Calculated properties

## aluminum thiophosphate (P-42c, tetragonal), substitutional Zn on the Al site (ZnAl), 1 in 4
PBE+D3(BJ) results
remark: doubtful: the moment doesn't fit the electron count, so bands are partly filled on this k-mesh
net spin magnetic moment per cell: 0.848 μB
largest local magnetic moment (spin contribution): 0.065 μB

## LiGe2N3 (Cmc21, orthorhombic), neutral Ge-site vacancy (VGe), 36-atom cell
PBEsol results
net spin magnetic moment per cell: 4 μB
largest local magnetic moment (spin contribution): 1.001 μB

## GeSi2O6 (C2, monoclinic), neutral Cu at an interstitial site (Cu_i), 36-atom cell
PBE results
remark: doubtful: the cell isn't fully relaxed
net spin magnetic moment per cell: 1 μB
largest local magnetic moment (spin contribution): 0.243 μB

## BiSb3SeTe5 (Cm), Ti substituting for Sb (site 3 of 3), 1 in 9
rev-vdW-DF2 results
net spin magnetic moment per cell: 0.996 μB
largest local magnetic moment (spin contribution): 0.799 μB

## chromium sulfur bromide (Pmmn, orthorhombic), neutral S-site vacancy (VS), 36-atom cell
rVV10 results
net spin magnetic moment per cell: 38 μB
largest local magnetic moment (spin contribution): 2.976 μB

## GeSi2N4 (Cc, monoclinic), neutral N-site vacancy (VN) (site 1 of 4), 28-atom cell
PBE results
net spin magnetic moment per cell: 1 μB
largest local magnetic moment (spin contribution): 0.060 μB

## Sn3Ge2SiN8 (Pm), neutral Sn vacancy (site 1 of 3), 28-atom cell
PBE results
net spin magnetic moment per cell: 4 μB
largest local magnetic moment (spin contribution): 0.616 μB

## NaLiNb2O6 (R3, rhombohedral), substitutional N on the O site (NO) (3-fold site), 16.7% N
AM05 results
net spin magnetic moment per cell: 1 μB
largest local magnetic moment (spin contribution): 0.558 μB

## B1 rubidium fluoride, substitutional S on the F site (SF), 1 in 16
PBEsol results
net spin magnetic moment per cell: 1 μB
largest local magnetic moment (spin contribution): 0.723 μB

## KLaTi2O6 (P4/mmm, tetragonal), neutral La-site vacancy (VLa), 40-atom cell
LDA results
remark: doubtful: the moment doesn't fit the electron count, so bands are partly filled on this k-mesh
net spin magnetic moment per cell: 1.37 μB
largest local magnetic moment (spin contribution): 0.085 μB

## Ga4TeSeS2 (P3m1), Bi substituting for Te, 1 in 4
PBE0 results
remark: doubtful
net spin magnetic moment per cell: 0.000 μB
largest local magnetic moment (spin contribution): 0.000 μB

## Sn2S3Se (Ima2, orthorhombic), substitutional As on the Se site (AsSe), 1 in 4
HSE06 results
net spin magnetic moment per cell: 0.999 μB
largest local magnetic moment (spin contribution): 0.271 μB